Computed values

| Compound | Symmetry | Case | Functional | Remark | Result |
|---|---|---|---|---|---|
| amorphous ternary oxide containing gallium and zinc in a mole ratio of 5 to 1 | - | O vacancy holding one H (charge 0; as H on metal; the missing O was bonded to 3 Ga; nearest metals Ga at 1.9 Å, Ga at 1.9 Å, Ga at 2.0 Å, Ga at 3.6 Å and Zn at 3.7 Å) | HSE06 on r2SCAN geometries | not checked against measurements; a learned potential made the glass; this form is never the stable one in HSE06 | standard deviation of the whole ESR pattern from In, Ga and H hyperfine splittings 69.8 mT; standard deviation of the whole ESR pattern from In, Ga and H hyperfine splittings (without the nucleus that adds most) 48.3 mT; participation ratio of the spin (as a share of a cell of about 170 atoms) 0.038 |
| N on O's site in amorphous In-Ga-Zn oxide (In:Ga:Zn = 1:1:2) | - | charge 0, with N bonded to Ga at 1.92 Å, Zn at 1.95 Å, Zn at 2.05 Å, In at 2.18 Å | r2SCAN | a learned potential made the glass | Bader charge of that N -1.26 e |
| YAG (Y3Al5O12) | Ia-3d | Ti on Al's site, on the 16a site with 6 O neighbours at a mean 1.92 Å, with the pure elements as reservoirs | rev-vdW-DF2 with HSE06 band edges | not checked against measurements | formation energy with Fermi level in mid gap -0.48 eV; most stable charge with Fermi level in mid gap 1 e |
| bare NiSi(010), in the setting Pnma, whose b is the shortest axis | - | reacted MeSH (split into CH3S (on Si) and H (on Si)), coverage 0.89 per nm² | r2SCAN on r2SCAN+rVV10 geometries | the thin slab distorts; the surface is metastable, as it has a lower form; other products may be lower | work function with the adsorbate 4.28 eV |
| zinc-blende InP | F-43m, no. 216 | germanium substitutional on phosphorus, net charge -1 per defect, number density 1 x 10^20/cm^3, scattering by free charge carriers excluded | HSE06 (partly with r2SCAN force constants) + T-matrix and Boltzmann transport | the same calculation in r2SCAN missed its lab check on dopants that give free carriers; the defect's scattering is probably a little low | lattice thermal conductivity at 200 K 59.8 W/(m K); lattice thermal conductivity at 400 K 31.3 W/(m K); lattice thermal conductivity at 600 K 20.6 W/(m K) |
| the gas-phase reaction Al(CH3CH(CH2)CH3)2(EtCp) → Al(CH3CH(CH2)CH3)(EtCp) + CH3CH(CH2)CH3 | - | - | PBE0-D3(BJ) | not checked against measurements | reaction enthalpy at 298 K 295.6 kJ/mol; reaction entropy at 298 K and 1 bar 205 J/(mol K) |
| F-terminated β-Ga<sub>2</sub>O<sub>3</sub>(010) (11.6 F/nm²) | - | ligand transfer F* + HI → I* + HF, which hands I to a top Ga atom (originally bonded to 3 F and 2 O), 1.37 nm² supercell | HSE06-D3(BJ)//r2SCAN+rVV10 | r2SCAN+rVV10 missed its lab check on barriers; a higher saddle may lie on the way; the saddle covers only a later part of the step; the saddle may be that of another motion; the surface is metastable, as it has a lower form | activation barrier (from the start of the path) 0.10 eV; transition-state energy (relative to the separated reactants) -0.88 eV |
| amorphous oxide with a metal composition of In:Ga:Zn = 2:3:1 | - | O atom (bonded to 2 Ga and 1 Zn; to 1 In and 2 Ga without the defect; 3.13 Å from the defect) at an O vacancy holding one H (charge -1; as H on metal; the missing O was bonded to 2 In and 1 Ga; nearest metals Ga at 1.8 Å, In at 2.2 Å, In at 2.2 Å, Ga at 3.4 Å and In at 3.5 Å) | LAK on r2SCAN geometries | such values missed their lab check; a learned potential made the glass; it may ionize in a larger cell; metals trap two of the electrons, and in HSE06 such forms are almost never as stable as charge +1; includes a lasting rearrangement of the glass | quadrupole coupling C_Q of ¹⁷O 5.25 MHz |
| amorphous SiO2 with 4.1 OH per nm² | - | reaction O-H* + HfCl4 → O-HfCl3* + HCl, 1.45 nm² cell | ωB97M-V//r2SCAN+rVV10 | not checked against measurements; one patch of a glass that a learned potential made; the slab has a lower form | reaction energy (from the separated reactants to the adsorbed products) -1.16 eV; reaction energy (from the separated reactants to the separated products) -0.67 eV; desorption energy of the gaseous product 0.49 eV |
| F-transfer step from adsorbed Mo(C<sub>2</sub>H<sub>5</sub>)F<sub>3</sub> to the Mo(110) surface, Mo(C<sub>2</sub>H<sub>5</sub>)F<sub>3</sub>* → Mo(C<sub>2</sub>H<sub>5</sub>)F<sub>2</sub>* + F* | - | - | RPBE//rev-vdW-DF2 | the saddle has no imaginary mode on a rigid slab | activation barrier from the adsorbed reactant 0.36 eV |
| perovskite SrTiO<sub>3</sub> with 1 La and 1 Na both substituting for Sr per 8 formula units | - | lowest-energy configuration found, zero stress, space group C2 | r2SCAN+rVV10 | not checked against measurements | share of O in the valence band edge 0.97; share of Ti in the conduction band edge 0.93 |
| ZrO<sub>2</sub> in the tetragonal P42/nmc phase with 6.25% cerium substitution on the cation sublattice | - | 0% biaxial strain relative to the polar phase's (111) plane, lowest-energy orientation for this phase, one Zr<sub>30</sub>Ce<sub>2</sub>O<sub>64</sub> SQS cell | r2SCAN | not checked against measurements | mean optical permittivity 5.20 |